Simulation summary

| Compound | Case | Functional | Remark | Result |
|---|---|---|---|---|
| interstitial H in the HfSiO₄/Si(001) interface region | 0.1 Å into the amorphous HfSiO4 from interface 2, the lower (001) face of Si against HfSiO4, bonded to 2 Si at charge +1, bonded to 1 Si at charge -1 | HSE06 | one site in one model | total spin magnetization in charge state +1 0.00 μ_B; d_min of the H atom (bond to Si, q = +1) 1.612 Å; partial charge of the hydrogen atom from intrinsic atomic orbitals, charge state +1 -0.13 e |
| added oxygen atom in amorphous Cu₅₀Zr₅₀ | in one simulation cell, at the highest saddle point of the most favorable long-range diffusion path, 1.98, 2.03 and 2.05 Å from neighboring Zr atoms | r²SCAN | a learned potential made the glass | AIM charge of O -1.35 e; O partial volume (approx.) 9.6 Å³; O-induced change in total cell magnetization -2.69 μ_B; largest displacement of any host atom (here Cu) 0.51 Å |
| m-HfO₂ | N_O-N_O, at O sites with 3 Hf neighbors (average 2.08 Å) and 3 Hf neighbors (average 2.08 Å), spin moment 0 μB in the 0 charge state and 1 μB in the -1 charge state, with the -1 charge state in a metastable structure | DD-r2SCAN | it has rearranged away from the named sites; one charge is never the lowest (negative U) | E(0/−) - E_VBM 5.43 eV; E_CBM - E(0/−) 1.15 eV |
| SiH₃SiH₂(ads) on Si-precovered Ru(10-15) with an Si areal density of 5.9 × 10^14 cm⁻² | simulation cell of 1.35 nm² in the surface plane | RPBE//rev-vdW-DF2 | the same calculation in rev-vdW-DF2 missed its lab check on clean surfaces; an adsorbate has partly split; an adsorbed state may be short-lived; the clean surface was searched harder than the layer | coverage-induced change in adsorption energy from the clean surface (positive if weaker) 0.35 eV |